Simulation summary

| formula | space group | case | theory | remark | result |
|---|---|---|---|---|---|
| tetragonal AgCuHgSiS4 | I-4, tetragonal | - | HISS | - | CBM effective mass 0.23 mₑ |
| rhombohedral ZnCdC2N4 | R-3m, rhombohedral | superlattice with a 1 + 1 repeat | DFT (LDA) | doubtful | directionally averaged hole effective mass (harmonic mean) 0.709 mₑ |